DFT results

monoclinic Sn2PaLi3Se6 [No. 12]
functional: HSE06
calculated electronic band gap: 1.52 eV